Computed values

| compound | symmetry | functional | remark | mixing enthalpy with respect to C222 BaV2O6 and C222 PbV2O6 [meV atom⁻¹] |
|---|---|---|---|---|
| BaPb2V6O18 | C2 | MS2 | doubtful: it includes the strain energy of another functional's geometry | -0.867 |